Calculated properties

crystal & system & functional & remark & result \\
\hline
R-3 MnTiO3(10-14) on I4/mmm Ba2HfS4(001) & - & r2SCAN+rVV10 & - & ideal work of separation (W_sep) 0.77 J/m²; shortest interatomic distance across the interface 2.48 Å; interfacial dipole energy 1.19 eV \\
film of tetragonal AlInP2(112) [zincblende (110)] on orthorhombic LaScO3(100) & - & r2SCAN+rVV10 with HSE06 band edges & - & valence band offset of AlInP2 with respect to LaScO3 2.64 eV; conduction band offset of AlInP2 with respect to LaScO3 -1.01 eV \\
N_Si at the Y3Si5(0001)/Si(111) interface & 0.65×10¹⁴ per cm² & r2SCAN meta-GGA & another sort of site lies lower; an idealized interface; this method failed its lab check & impurity energy at the interface relative to the Si interior -1.94 eV; impurity segregation energy (interface minus bulk Y3Si5) -0.99 eV; Schottky barrier height change for electrons relative to the clean interface -0.01 eV \\
cubic ZrN(100)/orthorhombic AlGaN2(010) [wurtzite (10-10)] & - & r2SCAN+rVV10 & this method failed a lab check: work of separation & ideal work of separation (W_sep) 1.85 J/m² \\
D019 Ti3Al(0001)/body-centered cubic Mo(110) & - & r2SCAN+rVV10 & - & ideal work of separation (W_sep) 5.40 J/m²; shortest interatomic distance across the interface 2.61 Å; contact potential difference -0.31 eV \\
film of trigonal Pr2O2S(01-11) on rhombohedral RbHoSe2(10-11) & - & r2SCAN+rVV10 with HSE06 band edges & 4f levels left out & valence band offset of Pr2O2S with respect to RbHoSe2 -0.99 eV; conduction band offset of Pr2O2S with respect to RbHoSe2 0.32 eV \\
In0.25Al0.0625Ga0.6875As/AlAs0.125P0.875 on GaAs(001) & - & HSE06 + spin-orbit coupling & - & conduction band offset of AlAs0.125P0.875 with respect to In0.25Al0.0625Ga0.6875As -0.098 eV; valence band offset of In0.25Al0.0625Ga0.6875As with respect to AlAs0.125P0.875 0.908 eV; theoretical Eg(In0.25Al0.0625Ga0.6875As) 1.055 eV; theoretical Eg(AlAs0.125P0.875) 1.864 eV \\
R-3m SnSb2Te4(0001) on P41212 TeO2(110) & - & r2SCAN+rVV10 with HSE06 band edges & - & valence band offset of SnSb2Te4 with respect to TeO2 1.11 eV; conduction band offset of SnSb2Te4 with respect to TeO2 -2.79 eV \\